Crystal, Space group, System, Method, Remark, Result
beryllium copper lead selenide BeCu2PbSe4, Ama2, -, DFT-PBEsol, -, volume 22.0 Å³/atom
iron cobalt silicide Fe3Co4Si, I4/mmm, -, hybrid DFT (HSE06), -, bulk modulus 198 GPa
CdGa4P4Se, Cm, -, hybrid DFT (HSE06), -, volume 21.8 Å³/atom
intermetallic Ag4Al3, I4mm, biaxially strained by +2.4% in the (001) plane, DFT-PBEsol, doubtful, energy relative to the unstrained cell 4.579 meV/atom
BiO6PSr2, Cmc2_1, -, hybrid DFT (HSE06), -, volume 16.1 Å³/atom
platinum sulfide Pt4S, P-42_1c, -, DFT-PBEsol, -, volume 14.9 Å³/atom
intermetallic Lu3NiGa2Al3, P-62m, -, vdW-DF-cx, -, density of states within about 0.2 eV of the Fermi level 0.270 states/eV per atom
hafnium palladium antimonide Hf2PdSb3, P-4m2, -, DFT (r2SCAN), -, bulk modulus 111 GPa
osmium chloride OsCl4, Cmmm, biaxially strained by +2% in the (001) plane, PBE0, -, largest spin moment on one atom 1.474 μB
intermetallic MnZnCd2In3, C2/m, -, DFT (r2SCAN), doubtful, density of states within about 0.2 eV of the Fermi level 0.383 states/eV per atom
barium nickel copper arsenide Ba2NiCuAs2, P-6m2, -, DFT-PBEsol, -, density 6.412 g/cm³; mean distance to the nearest neighbour 2.716 Å; lattice constant a 4.171 Å; lattice constant c 9.396 Å; mean distance from the Ba site to its 12 nearest neighbours 3.364 Å
BaSrLi2S2F2, P4mm, -, vdW-DF2, -, elastic Debye temperature 335.5 K